First-principles data

Formula	Symmetry	System	Theory	Remark	Result
BiAl2Rb2AsH2	Pm	uniaxially strained by -2.4% along [010], zero transverse strain	HSE06 hybrid DFT	-	calculated minimum direct band gap 2.042 eV; strain energy per atom 3.389 meV per atom; uniaxial stress (tension positive) -1.717 GPa
PtCr2WP	P4/mmm	-	DFT (PBEsol)	-	atomic volume 15.1 Å3/atom
CaMoF6	R-3m	-	DFT (PBEsol)	-	atomic volume 12.6 Å3/atom
Zn2SiAs3	Cm	-	HSE06 hybrid DFT	-	DOS within ~0.2 eV of E_F 0.123 states/eV per atom
WMoO6	P4mm	-	SevenNet-l3i5 (machine-learned potential)	-	atomic volume 14.5 Å3/atom
Ga3AuZr2	R-3m	-	MGGAC	-	calculated band gap 0.00 eV
CaSrPb2Te4	P2/m	-	PET-MAD-S 1.6 (machine-learned potential)	-	E_form -1.22 eV/atom
TeAsI	P2_1/m	(100) biaxial strain, ε = +1.2%	rev-vdW-DF2	-	atomic volume 33.0 Å3/atom
Ni3Pt3FeMn	C2/m	-	HSE06 hybrid DFT	-	longitudinal sound velocity v_l (polycrystalline) 4.359 km s⁻¹; polycrystalline shear wave velocity 2.201 km s⁻¹; Θ_D (elastic) 307.7 K
BiIn2As	P-4m2	-	SevenNet-0+D3(BJ) (machine-learned potential)	without LO-TO splitting	maximum zone-center phonon frequency (no LO-TO splitting) 191 cm⁻¹
Au7Li	I4/mmm	-	BEEF-vdW	-	E_form -0.17 eV/atom
PtRhFeV	Pmmm	pressurized to 6 GPa	DFT (PBEsol)	doubtful	orbital magnetic moment of the most magnetic element 0.055 μ_B
Ga2Pt4ScMg	Amm2	-	PET-OMAD-S (machine-learned potential)	-	softest optical mode frequency at q = 0 (negative if unstable) 61.95 cm⁻¹
InAgAuPd	F-43m	-	BLYP	-	atomic volume 19.4 Å3/atom
C18H10Br2N2	P2_1/c	-	PBEsol+D3(BJ)	-	hole effective mass m_h* harmonically averaged over directions 2.901 m_e
TlNa2Cl5	I4mm	-	r2SCAN meta-GGA	-	median energy of optical transitions 8.907 eV